Calculated properties

Task: estimate the LAK on r2SCAN geometries result for a Ga atom (bonded to 4 O at 1.81 to 1.87 Å) in reduced-density amorphous InGaZnO₄ (ρ = 5.24 g cm⁻³) (defect-free, quenched sample 7) (remark: such values missed their lab check; a learned potential made the glass).
Answer: quadrupole coupling C_Q of ⁷¹Ga -17.0 MHz

Q: What does r2SCAN-D4//ωB97X-D3(BJ) give for the gas-phase dissociative electron attachment e⁻ + IrCp(CO)2 → Ir(CO)2⁻ + Cp (remark: not checked against measurements)?
A: The thermochemical threshold energy at 0 K is 1.82 eV.

Q: What does PBE0-D3(BJ) give for the gas-phase reaction ZrBr(NMe2)3 → Zr(NMe2)3 + Br?
A: The Zr-Br distance to the leaving ligand in the reactant is 2.574 Å, the total Wiberg-Mayer bond order to the leaving ligand is 0.79, the relaxed force constant of the bond that breaks is 151 N/m, the Bader charge on the leaving ligand in the reactant is -0.70 e and the electronic dissociation energy to unrelaxed fragments is 494 kJ/mol.

Task: estimate the r2SCAN+rVV10 result for a metal–ferroelectric–metal stack (P4mm BaTiO₃ (001) film, IrAl (001) electrodes with Ir termination, short-circuited) (16 cation planes thick, ending in TiO2 below and BaO above, CsCl-type IrAl strained to fit the film, abrupt single-domain model, polarized toward the top interface, at the interface that the polarization points toward) (remark: not checked against measurements; the electrode is strained by up to 6.2%).
Answer: distance from the film's outermost cations to the electrode's first plane 3.17 Å, buckling of the electrode's first plane 0.04 Å, Bader charge of the nearer half of the electrode -2.36 e/nm², mean Bader charge of the film's outermost O -1.23 e and greatest height of the film's O beyond its outermost cations -0.17 Å

Task: estimate the HSE06 on r2SCAN geometries result for an O atom (neighbours Ga at 1.83 Å (which has 4 O), In at 2.10 Å (5 O), In at 2.13 Å (5 O); 3.0 Å from the defect) at an O vacancy holding one H (charge +1; as H on metal; the missing O was bonded to 3 In and 1 Ga; nearest metals Ga at 1.7 Å, In at 2.2 Å, In at 2.5 Å, Ga at 3.3 Å and In at 3.4 Å) in amorphous In-Ga oxide (In:Ga = 3:1) (remark: such values missed their lab check; a learned potential made the glass).
Answer: quadrupole coupling C_Q of ¹⁷O 4.75 MHz and field-gradient asymmetry η 0.30

Q: What does r2SCAN+rVV10 give for SiH(NMe2)3 adsorbed on dried amorphous SiO2, with strained, exposed Si and 1.4 free OH per nm² (coverage 0.69 per nm², intact) (remark: one small patch, and a learned potential made the glass; the surface is metastable, as it has a lower form; at best metastable, as a reacted form is lower in r2SCAN+rVV10)?
A: The shortest bond from adsorbate N to surface Si is 1.95 Å, the largest change in Si-N bond length on adsorption is 0.151 Å, the largest change in C-N bond length on adsorption is 0.066 Å and the largest change in Si-H bond length on adsorption is -0.027 Å.

Task: estimate the r2SCAN meta-GGA result for the Σ7 (41-50)[0001] symmetric tilt grain boundary in hcp Hf (remark: a lower structure may exist; may depend on the cell's size; the boundary is a wide layer).
Answer: radius of the largest interstitial hole, to the nearest nucleus 2.23 Å

Task: estimate the HSE06+rVV10 on r2SCAN+rVV10 geometries result for one W atom on free-standing monolayer 1H-MoSe2 with one Mo vacancy (remark: the same calculation in r2SCAN+rVV10 missed its lab check).
Answer: binding energy (at its deepest site, against the free atom, positive if bound) 14.73 eV and energy relative to an adatom on the pristine sheet (at its deepest site) -13.17 eV

Task: estimate the B2GP-PLYP-D3(BJ)//ωB97X-D3(BJ) result for the gas-phase dissociative ionization e⁻ + PClBr2 → PBr2 + Cl⁺ + 2 e⁻ (remark: not checked against measurements).
Answer: thermochemical threshold energy at 0 K 16.01 eV

Task: estimate the a collision-limit estimate on ωB97M-V//PBE0-D3(BJ) result for the gas-phase reaction Ru(EtCp)Me(CO)2 → Ru(EtCp)(CO)2 + Me (remark: not checked against measurements).
Answer: log10 of an upper bound on the high-pressure rate constant in s⁻¹ (200 °C) -6.9, log10 of an upper bound on the high-pressure rate constant in s⁻¹ (300 °C) -2.5 and log10 of an upper bound on the high-pressure rate constant in s⁻¹ (400 °C) 0.7

Q: What does LAK ΔSCF on r2SCAN geometries give for a Zn atom (neighbours O at 1.95, 1.99, 2.01 and 2.03 Å; nearest metal In at 3.09 Å) in non-crystalline In–Ga–Zn oxide with [In]:[Ga]:[Zn] = 4:1:1 (defect-free, quenched sample 2) (remark: not checked against measurements; a learned potential made the glass)?
A: The core-level Zn 2p binding-energy shift (relative to its element's mean in the defect-free film) is 0.23 eV.

Q: What does r2SCAN+rVV10 give for polar orthorhombic (Pca21) HfO2 with La on 6.25% of the cation sites and compensating vacancies on 1.56% of the O sites, with the dopants filling adjacent cation planes in turn, normal to the polar phase's c axis (stress-free, Hf30La2O63 cell)?
A: The effective coordination number of La is 5.9, the mean bond length of La is 2.354 Å, the effective coordination number of Hf is 6.7, the mean bond length of Hf is 2.133 Å, the effective coordination number of O is 3.4 and the mean bond length of O is 2.137 Å.

Task: estimate the HSE06 on r2SCAN+rVV10 geometries result for B-substituted GaN in the zinc blende structure, with a B cation site fraction of 8.33% (stress-free, one quasi-random Ga44B4N48 cell) (remark: not checked against measurements).
Answer: highest filled level relative to the wurtzite phase's (aligned at the anions) 0.01 eV and lowest empty level relative to the wurtzite phase's (aligned at the anions) -0.17 eV

Q: What does DFT (PBEsol) give for Sn-substituted Ruddlesden-Popper Sr₂TiO₄ (2 Sn on Ti sites per 4 f.u.) (lowest arrangement found, stress-free, space group P21/c, the ideal Ruddlesden-Popper cell's axes a ≤ b, single domain at 0 K and fixed strain) (remark: the same calculation in r2SCAN+rVV10 missed its lab check)?
A: The lowest principal static permittivity is 16.8, the middle principal static permittivity is 27.7 and the highest principal static permittivity is 28.8.

Task: estimate the transition-state theory on HSE06-D3(BJ)//r2SCAN+rVV10 result for the reaction N-H* + RuCp2 → N-Ru(C5H5)* + CpH (RuCp2 = bis(cyclopentadienyl)ruthenium) at a full inhibitor layer of acetylacetone (enol) (bound by Hacac + NH2* → C5H7O2* + NH3; 3.4 per nm²) on amorphous Si₃N₄ with surface densities of 4.3 NH₂ and 4.3 NH per nm² (1.16 nm² cell, gas at 10 Pa) (remark: not checked against measurements; from a constrained structure, not a true saddle; its edge-sharing tetrahedra may be unusually reactive; one patch of a glass that a learned potential made; the slab has a lower form; with estimated vibrations).
Answer: Arrhenius activation energy of the reaction from the adsorbed state (250 °C) 6.41 eV, log10 of the rate constant of the reaction from the adsorbed state in s⁻¹ (250 °C) -50.0 and log10 of the reaction probability per collision (250 °C) -61.4

Task: estimate the RPBE on r2SCAN geometries result for Al on N's site in TaN (P-6m2) (remark: not checked against measurements; may not be converged with the cell's size).
Answer: solution energy (against bulk Al and N2) 8.61 eV

Task: estimate the HSE06-D3(BJ)//r2SCAN+rVV10 result for the etch step (*Si)(*SiH)2SiF + HCl(g) → (*SiH)2SiClF + *SiH (HCl breaking the Si-Si back bond) on H/Si(110) at a coverage of one H on every top-layer Si atom (1.25 nm² cell) (remark: not checked against measurements).
Answer: adsorption energy before reaction (negative if bound) -0.25 eV and reaction energy (from the separated reactants to the product) -0.55 eV

Q: What does r2SCAN+rVV10 give for HF/hydroxylated m-ZrO₂(001), bridging OH density 7.5 nm⁻² (coverage 0.93 per nm², reacted: split into F (on Zr) and H (on O), 1 F-H bond opened) (remark: not checked against measurements; other products may be lower)?
A: The reactive adsorption energy from the gas (negative if exothermic) is -1.56 eV.

Task: estimate the r2SCAN+rVV10//rev-vdW-DF2 result for cubic Cu₄Al (P2₁3, No. 198) (remark: not checked against measurements).
Answer: harmonic free energy of formation at 200 °C -0.126 eV/atom, harmonic free energy of formation at 300 °C -0.127 eV/atom and harmonic free energy of formation at 400 °C -0.128 eV/atom

Task: estimate the HSE06 hybrid DFT result for a regular Si-O bond near the interface of SiO2 on the polar faces of GaN (1.3 Å into the amorphous SiO2 from interface 1, the Ga face, (0001), of GaN against SiO2, total charge 0, reaction: among the atoms of Si-O + H2, a step that breaks Ga-O and H-H and forms Ga-H and O-H) (remark: one path at one site in one model; a more direct path may be much lower; not checked against measurements).
Answer: energy of the transition state relative to the neutral site alone and H2 in the gas 2.63 eV

Q: What does r2SCAN-D4//PBE0-D3(BJ) give for the gas-phase reaction AsPh3 → AsPh2 + Ph (remark: not checked against measurements)?
A: The bond dissociation enthalpy at 298 K is 277.6 kJ/mol.

Q: What does HSE06 hybrid DFT give for an As atom (bonded to 1 As at 2.52 Å, 1 Ga at 2.53 Å and 1 In at 2.63 Å; 1.0 Å into the In0.5Ga0.5As from the interface) in a stack of Al₂O₃-covered, arsenic-terminated In₀.₅Ga₀.₅As(001) (remark: one small model of the interface; the alloy is an ordered stand-in)?
A: The intrinsic-atomic-orbital (IAO) charge of As (ground state) is -0.14 e.

Q: What does ωB97M-V//ωB97X-D3(BJ) give for the gas-phase ligand exchange MoO2Br2 + Al(N(CH3)2)3 → MoO2(N(CH3)2)Br + Al(N(CH3)2)2Br (remark: not checked against measurements)?
A: The reaction enthalpy at 298 K is -68.9 kJ/mol, the Gibbs energy of reaction at 100 °C and 1 bar is -76.3 kJ/mol, the Gibbs energy of reaction at 200 °C and 1 bar is -78.2 kJ/mol, the Gibbs energy of reaction at 300 °C and 1 bar is -80.0 kJ/mol and the Gibbs energy of reaction at 400 °C and 1 bar is -81.8 kJ/mol.

Task: estimate the DD-RSH-CAM result for interstitial P in ScAl7N8 (Cm) (an ordered alloy) (remark: a lower state may be missing; this method missed its lab check on levels).
Answer: zero phonon line (hole capture at charge -1) 4.11 eV, relaxation energy (hole capture at charge -1) 1.54 eV, emission peak if radiative (hole capture at charge -1) 2.57 eV and emission width at 300 K (hole capture at charge -1) 0.75 eV